Computed values

cubic Bi12Rh4Sr(1 1 0) slab in Im-3 by r2SCAN+rVV10 => work function 4.3 eV
tetragonal Ni2BaAs2(1 0 5) slab, spin-paired calculation by DFT (r2SCAN) => work function 3.0 eV